Calculated properties

Within r2SCAN, CdZnSiGeAs4 [I-4] is found to have an elastic Debye temperature of 316.1 K.
Within PBEsol, Ca2Pd3 [Cmce] is found to have an elastic Debye temperature of 260.7 K.
Within r2SCAN, LiLaAu2Zn2 [C2/m] is found to have an elastic Debye temperature of 183.4 K.
AgCd2BSe4 [I-4] was studied in PBEsol, where its elastic Debye temperature equals 217.8 K.
BaMg5Ga2 [Immm] was studied in PBEsol, where its elastic Debye temperature equals 313.1 K.
Within r2SCAN, La4PdPS2 [P2/m] is found to have an elastic Debye temperature of 261.1 K.
Within PBEsol, NiVO4 [C2/c] is found to have an elastic Debye temperature of 498.5 K.
Within SevenNet-0 (machine-learned potential), Mn8Os2SiGe [C2/m] is found to have an elastic Debye temperature of 347.8 K.
Within PET-OMAD-S (machine-learned potential), KNaCuS2 [Cmc21] is found to have an elastic Debye temperature of 290.6 K.
Y3Ga2Ge2 [C2/m] was studied in r2SCAN, where its elastic Debye temperature equals 342.3 K.
Cs2TeCl4Br2 [I4/mmm] was studied in PBEsol, where its elastic Debye temperature equals 130.1 K.
Within MACE-MPA-0 (machine-learned potential), C8N4H24BrCl [P21] is found to have an elastic Debye temperature of 241.2 K.
Zn2Ge2AsSb3 [C2] was studied in PET-OMat-S (machine-learned potential), where its elastic Debye temperature equals 239.0 K.
ScNbO4 [Cmcm] was studied in MACE-MPA-0 (machine-learned potential), where its elastic Debye temperature equals 420.7 K.
Within MACE-MPA-0 (machine-learned potential), Ca2MgTl4Al2 [C2/m] is found to have an elastic Debye temperature of 143.4 K.
Within PBEsol, V5Ru6Si [Cmmm] is found to have an elastic Debye temperature of 425.1 K.
Within SevenNet-0 (machine-learned potential), Si6CSn5 [C2] is found to have an elastic Debye temperature of 256.5 K.
Within MACE-MPA-0 (machine-learned potential), Pd8Ga6SnGe [R3] is found to have an elastic Debye temperature of 282.6 K.
Within PBEsol, Ca2Zn3Al [Cm] is found to have an elastic Debye temperature of 338.3 K.
Within PBEsol, Sr6GeN2 [C2/m] is found to have an elastic Debye temperature of 229.6 K.
PbCdOCl2 [P21/c] was studied in PBEsol, where its elastic Debye temperature equals 170.1 K.
Within SevenNet-l3i5+D3(BJ) (machine-learned potential), Ba3Sr3TiO8 [C2/m] is found to have an elastic Debye temperature of 376.2 K.
Ca2SnSiO6 [C2/m] was studied in r2SCAN, where its elastic Debye temperature equals 678.2 K.
Within EAM (force field), Ti12CuNi3 [I4/mmm] is found to have an elastic Debye temperature of 344.3 K.
Al3InN4 [Pm-3m] was studied in PBEsol, where its elastic Debye temperature equals 860.4 K.
Within PBEsol, Ag3GaAl2 [Pmmn] is found to have an elastic Debye temperature of 286.5 K.
WSiGe [Amm2] was studied in PET-OMAD-S (machine-learned potential), where its elastic Debye temperature equals 404.4 K.
Ga2AlPAs2 [Imm2] was studied in PET-OMat-S (machine-learned potential), where its elastic Debye temperature equals 364.3 K.
Within r2SCAN, Sr2AlGeP [P21/m] is found to have an elastic Debye temperature of 275.0 K.
Ti3Pt2NiGe3 [Imm2] was studied in PBEsol, where its elastic Debye temperature equals 364.8 K.
K2TlInAu4I8 [P222] was studied in PET-MAD-S 1.6 (machine-learned potential), where its elastic Debye temperature equals 73.67 K.
Within PBEsol, VMnRuCo [F-43m] is found to have an elastic Debye temperature of 460.0 K.